Computed values

## Nb2S5 (C2/m)
r2SCAN results
remark: doubtful: the gap is so narrow that the bands may be crossed or inverted
calculated smallest direct gap: 0.108 eV

## C10H6N4O4 (Fmmm)
optB88-vdW results
calculated smallest direct gap: 1.996 eV